Computed values

crystal; symmetry; method; hole effective mass (harmonic mean over directions) [m_e]
BiPb2Ba4AsSb2; Pm; r²SCAN; 0.523